Compound, Symmetry, Functional, Index of refraction at 589 nm along a principal axis tilted 30° from a, Refractive index n for 589 nm light polarised at 52° to the c axis, Refractive index nb at 589 nm
monoclinic Mg2TeO5, "C2/c, #15", r2SCAN shifted to the HSE06 gap, 1.79, 1.81, 1.85